DFT (LDA) run on tetragonal TiCs3F6 (I4/mmm) finished: volume per atom = 20 Å^3/atom
SevenNet-0 (machine-learned potential) run on cubic NbHfPb2O6 (Fm-3m) finished: ΔE (vs. P4/mmm phase) = 7.99 meV atom⁻¹
EAM (force field) run on trigonal Cu2AgCo3 (P3m1) finished: elastic constant C44 = 38.91 GPa, νH = 0.358, longitudinal acoustic velocity (polycrystalline average) = 4.688 km s⁻¹, S-wave velocity of the polycrystalline material = 2.207 km s⁻¹, elastic-constant Debye temperature TD = 318.1 K
SevenNet-l3i5 (machine-learned potential) run on tetragonal Zn4FeTi5 (P4/mmm) (remark: doubtful: it relaxed to a cell whose proportions differ from the given one's by over 8%; without LO-TO splitting) finished: highest phonon wavenumber at q = 0 (without LO–TO splitting) = 269 cm-1